DFT results

crystal & symmetry & system & method & remark & result \\
\hline
wurtzite ZnO & P63mc & Al on Zn's site next to Cu on Zn's site, charge 0, C1 symmetry, local vibrational mode: the highest of 7, mainly a stretch of O-Al & PBEsol at r2SCAN's lattice & its lab check passed, but had no case like this; the structure may be metastable in r2SCAN & harmonic frequency 732 1/cm \\
amorphous mixed oxide of indium, gallium and zinc in the atomic proportions 2:3:1 & - & O atom (bonded to 3 In and 1 Zn; to 2 In and 1 Zn without the defect; 3.15 Å from the defect) at interstitial H (charge -1; as H on metal; nearest metals In at 2.0 Å, In at 2.0 Å, Ga at 2.6 Å, Zn at 3.2 Å and In at 3.3 Å) & LAK on r2SCAN geometries & such values missed their lab check; a learned potential made the glass; usually not the lowest form at this charge & C_Q (e²qQ/h) of ¹⁷O 2.54 MHz \\